DFT results

## Ca3F16Mg5 (space group P21/c)
HSE06 results
theoretical energy band gap: 9.1 eV

## Cu3PS4 (space group I-42m)
DD-r2SCANH with spin-orbit coupling results
theoretical energy band gap: 2.0 eV

## K4O4STe (space group Pmc21)
HSE06 results
theoretical energy band gap: 3.3 eV

## Al2GeSe4 (space group R-3m)
HSE06+D3 results
theoretical energy band gap: 1.6 eV

## O7Sn2Zn3 (space group Cmc21)
r²SCAN results
theoretical energy band gap: 1.9 eV

## BGe15Nb31V (space group P1)
r²SCAN results
theoretical energy band gap: 0.0 eV

## Cl4MgRb2 (space group I4/mmm), start: HSE06
G0W0@HSE06 with spin-orbit coupling results
theoretical energy band gap: 8.3 eV

## Ag2Al3Au4Ga3O12 (space group C2/m), start: r²SCAN
GW (G0W0@r2SCAN) results
theoretical energy band gap: 2.1 eV

## As6Ir6Mg4Pt (space group Im-3m)
r²SCAN results
theoretical energy band gap: 0.0 eV

## AgAu5 (space group R32)
r²SCAN results
theoretical energy band gap: 0.0 eV

## AlGe8Pr12Si3 (space group Amm2)
HSE06 results
remark: 4f levels left out
theoretical energy band gap: 0.0 eV

## (H3O)4(N2O5)(NO3)4 (space group C2)
HSE06 results
theoretical energy band gap: 5.2 eV